First-principles data

We ran HISS on zinc on the hafnium site near the interface of a-HfO2 on a-In3GaZn2O8 (a-HfO2 side, 5.4 Å from interface 1, site with 6 O nearest neighbors) (remark: one site in one model; shallow levels aren't counted) and found that its lowest-formation-energy charge state with the Fermi level at the valence band edge of amorphous In3GaZn2O8 is 0.00 e and its stable defect charge for the Fermi level at the bottom of the conduction band of amorphous In3GaZn2O8 is -2 e.
When interstitial-type O defect near the boundary of non-crystalline Al2O3 on non-crystalline In3GaZn2O8 (1.4 Å from interface 2 inside amorphous Al2O3, coordinated by 1 Al + 2 O in the +2 charge state and by 3 Al + 1 In in the -2 state) is calculated with r²SCAN (remark: one site in one model; shallow levels aren't counted; includes a wider rearrangement of the stack), the lowest-formation-energy charge state with the Fermi level at the valence band edge of amorphous In3GaZn2O8 is 0.00 e and the stable defect charge for the Fermi level at the bottom of the conduction band of amorphous In3GaZn2O8 is -2 e.